scandium orthotantalate (P-1, #2), (010) face, film 15.3 angstroms in thickness by revTPSS (remark: doubtful: it includes the strain energy of another functional's geometry) → γ_surf 1.95 J m⁻²
In3PAs2 (I-4m2), (100) surface, 6.4 Å film by rev-vdW-DF2 (remark: doubtful: it includes the strain energy of another functional's geometry) → γ_surf 0.66 J m⁻²